Calculated properties

Within HSE06 ΔSCF on r²SCAN+rVV10 geometries, a surface N atom (bonded to 2 Si, and to C of the adsorbate; 0.4 Å below the adsorbate-free surface's top heavy atom) beside intact adsorbed CO on bare β-Si3N4(0001) (coverage 0.67 per nm²) (remark: its lab check passed, but had no case like this; the surface is metastable, as it has a lower form; less sure, as electrons probably drifted into a level that the hole pulls down) is found to have a core-level N 1s binding energy (from the vacuum level of the adsorbate-free surface, calibrated to one measured line) of 404.47 eV and a core-level N 1s binding-energy shift (relative to the substrate's own line) of 1.82 eV. an oxygen vacancy located in the (213̄0) 180° domain wall of wurtzite-structure ZnO (an IDB* with a kink every 2½ cells, whose step moves those kinks, charge +2, one defect per 89 Å² of wall) was studied in LDA on r²SCAN+rVV10 geometries (remark: not checked against measurements), where its barrier for the same area of wall without the defect equals 0.524 eV. The reaction O-H* + Hf(NO3)4 → O-Hf(NO3)3* + HNO3 on TiN(111) surface with a full O monolayer at bulk-continuation N sites, one in three O present as O-H (0.93 nm² cell, gas at 10 Pa) was studied in transition-state theory on rev-vdW-DF2//r²SCAN+rVV10 (remark: this method missed its lab check on sticking probabilities; a lower path may exist; includes a rearrangement of the surface), where its log10 of the net rate per site in s⁻¹, ignoring competing reactions (150 °C) equals -1.1, its log10 of the net rate per site in s⁻¹, ignoring competing reactions (250 °C) equals -0.3, its log10 of the net rate per site in s⁻¹, ignoring competing reactions (350 °C) equals -0.7 and its log10 of the net rate per site in s⁻¹, ignoring competing reactions (450 °C) equals -0.9. polar orthorhombic (Pca21) HfO₂ with Sr on 6.25% of the cation sites and compensating vacancies on 3.12% of the O sites (stress-free, one quasi-random Hf30Sr2O62 cell, single domain, axis 1 the long one and 3 along the polarization as counted from fluorite) was studied in r2SCAN (remark: not checked against measurements), where its elastic constant C44 equals 90 GPa, its elastic constant C55 equals 76 GPa and its elastic constant C66 equals 107 GPa.